Computed values

* hafnia (HfO$_2$), recoiling Hf atom, baddeleyite structure, monoclinic, a < b < c, β = 99°, O coordination 7, 192 atoms at 0 K, recoil vector about 3° from [010], angle to nearest bond 38°, passing the O atom 1.6 Å ahead at a distance of 1.3 Å, individual MD run with 42.8 eV given to the struck atom: r2SCAN molecular dynamics (remark: there may be one vacancy fewer) residual Hf vacancy count 2, residual O vacancy count 0.00